Within DFT-r2SCAN, a Ga atom (with a share of the trapped electrons; neighbours O at 1.90, 1.91 and 2.06 Å; nearest metal Zn at 2.50 Å; 1.68 Å from the defect) at an O vacancy (charge 0; the missing O was bonded to 2 Ga and 1 Zn; nearest metals Zn at 1.4 Å, Ga at 1.7 Å, Ga at 2.8 Å, Ga at 3.6 Å and In at 3.7 Å) in amorphous InGaZnO<sub>4</sub> with a low mass density of 5.24 g cm⁻³ (remark: such values missed their lab check; a learned potential made the glass) is found to have a ⁷¹Ga NMR quadrupolar coupling parameter C_Q of -30.8 MHz and a η (EFG) of 0.60.
the gas-phase reaction Sn(vinyl)4 → Sn(vinyl)3 + vinyl was studied in CCSD(T)//PBE0-D3(BJ) (remark: not checked against measurements), where its bond dissociation enthalpy (BDE) at 298 K equals 321.4 kJ mol⁻¹.